Simulation summary

Calculations on CrF6Ni (No. 148) with r2SCAN meta-GGA yield a largest spin moment on one atom of 1.824 μB.
Calculations on the Ge3Si2Sn (010) surface (No. 36) (slab thickness 10.5 Å, H-passivated) with HSE12s yield a calculated smallest direct gap of 0.572 eV.